First-principles data

[r²SCAN] PtIn (space group P63/mmc, hexagonal): states at the Fermi level = 0.30 per eV per atom
[r2SCAN+U] InCr2VO6 (space group R3): nearest neighbours (Cr–O) = 1.97 Å, nearest neighbours (V–O) = 2.01 Å, nearest neighbours (In–O) = 2.09 Å
[r2SCAN+rVV10] Y6MgTe8 (space group Fm-3m, cubic): states at the Fermi level = 0.28 per eV per atom
[r²SCAN] Ba4CaHf3O12 (space group Im-3m, cubic): states at Fermi level with spin-orbit coupling = 0.54 per eV per atom
[r²SCAN] Hf5NbRu4 (space group P4/mmm): electrons per atom (filled shells, Hf 5d) = 2.9, band centre from the Fermi level (filled shells, Hf 5d) = -2.69 eV, electrons per atom (filled shells, Nb 4d) = 4.3, band centre from the Fermi level (filled shells, Nb 4d) = -1.59 eV, electrons per atom (filled shells, Ru 4d) = 7.4, band centre from the Fermi level (filled shells, Ru 4d) = -2.78 eV
[r²SCAN] K5Tl3O (space group Cmcm, orthorhombic): nearest neighbours (K–O) = 2.50 Å, nearest neighbours (Tl–Tl) = 3.03 Å
[r²SCAN] Pa2BeSi3 (space group Pmm2, orthorhombic): nearest neighbours (Be–Si) = 2.16 Å, nearest neighbours (Si–Si) = 2.32 Å, nearest neighbours (Pa–Si) = 2.96 Å, nearest neighbours (Pa–Be) = 3.01 Å
[r²SCAN] Zr3Cu3Zn8 (space group Immm, orthorhombic): formation energy = -0.2 eV per atom
[r²SCAN] Nb6C5 (space group P3112): nearest neighbours (Nb–C) = 2.10 Å
[r2SCAN+rVV10] SrPb5Br12 (space group C2/m, monoclinic): calculated band gap with spin-orbit coupling = 2.36 eV
[r2SCAN shifted to the HSE06 gap + spin-orbit coupling] RbYPo2 (space group R-3m, rhombohedral): refractive index at long wavelengths = 2.74, electronic permittivity = 7.50, refractive index at 589 nm = 3.61, birefringence at long wavelengths = 0.246, birefringence at 589 nm = 0.660, onset of direct absorption at 1 per μm = 1.68 eV
[r²SCAN] Ti6CS2 (space group C2/m, monoclinic): elastic constant (C11) = 191 GPa, elastic constant (C12) = 125 GPa, elastic constant (C13) = 118 GPa, elastic constant (C22) = 293 GPa, elastic constant (C23) = 104 GPa, elastic constant (C33) = 282 GPa